## an O vacancy with added H and F near the interface of amorphous SiO2 on amorphous InGaZnO4, 1.6 Å into the amorphous SiO2 from interface 1
r²SCAN results
remark: one site in one model; shallow levels aren't counted; includes a wider rearrangement of the stack
equilibrium charge state over the entire bandgap of amorphous InGaZnO4: 2 e

## reactant complex (RC) of the protolysis WO(NH2)2Cl2(g) + NH3(g) → WO(NH2)3Cl(g) + HCl(g), singlet spin state
PBE0-D3(BJ)//ωB97X-D3(BJ) results
remark: not checked against measurements
298 K enthalpy referenced to the isolated reactants: -71.9 kJ/mol

## α-GaN, Ce-on-Ga substitution (Ce_Ga), direction-averaged, q = +1, n_def = 1e20 cm⁻³, carrier-phonon scattering not included
r2SCAN + T-matrix and Boltzmann transport results
remark: this method missed its lab check on dopants that give free carriers; the defect's scattering is probably a little low
lattice contribution to the thermal conductivity at 200 K: 114 W/mK
lattice contribution to the thermal conductivity at 400 K: 73.9 W/mK
lattice contribution to the thermal conductivity at 600 K: 56.0 W/mK

## Y2Si2O7 glass, one He atom, at one cell's bottleneck, in a ring of 3 Y and 3 O atoms, centred 1.88 Å from the nearest atom of the undisturbed glass, closest contact He to O 2.09 Å, at the transition state
r2SCAN+rVV10 results
remark: a learned potential made the glass; bonds of the glass change
highest harmonic vibrational wavenumber of the guest in the rigid glass: 670 1/cm
harmonic wavenumber ν̃ of the 2nd highest guest mode in a rigid glass matrix: 590 1/cm